First-principles data

| Compound | Symmetry | Case | Theory | Remark | Result |
|---|---|---|---|---|---|
| CHC/Ir(100) | - | surface cell area 1.19 nm² | rev-vdW-DF2 | the surface itself rearranges; a forced packing, past saturation | surface work function at 10.1 adsorbates/nm² 4.26 eV; mean atoms-in-molecules (Bader) net charge per adsorbate at 10.1 per square nanometre -0.37 e |
| Pd2Al3 | P-3m1 | free-standing 0.44 nm thick (10-10) film, 4 atomic layers, both faces Al-terminated | r²SCAN | this method missed its lab check on elements' work functions | workfunction ϕ 4.27 eV |
| initially bare HfN(100), after adsorbing 9.8 F per nm² | - | 0.81 nm² cell | RPBE//r²SCAN+rVV10 | a rebuilt layer, which a real surface needn't reach; r2SCAN+rVV10's magnetism here may be an artefact | vacuum level relative to the Fermi level 4.95 eV; ΔΦ relative to the unmodified surface 2.73 eV |
| TaN | #225 | isolated 0.44 nm thick (100) slab, thickness of 2 atomic planes | PBEsol on rescaled r²SCAN geometries | this method missed its lab check on elements' work functions | workfunction ϕ 3.47 eV |
| W2N | #141 | isolated [100] wire in vacuum, 0.57 nm in diameter,, 9-atom W6N3 repeat unit | r²SCAN | this method missed its lab check on elements' work functions; partly reconstructed from the ideal cut; magnetic here, unlike the bulk, perhaps spuriously; counted from a Fermi level inside its gap | workfunction ϕ 4.06 eV |
| initially bare Mo(211), after adsorbing 4.1 S per nm² | - | 0.97 nm² cell | r²SCAN+rVV10 | r2SCAN+rVV10's magnetism here may be an artefact; this method missed its lab check on level shifts | vacuum level relative to the Fermi level 4.28 eV; ΔΦ relative to the unmodified surface 0.08 eV |
| Al2Au | #225 | isolated 2.97 nm thick (110) slab, thickness of 14 atomic planes | PBEsol on rescaled r²SCAN geometries | this method missed its lab check on elements' work functions | workfunction ϕ 4.60 eV |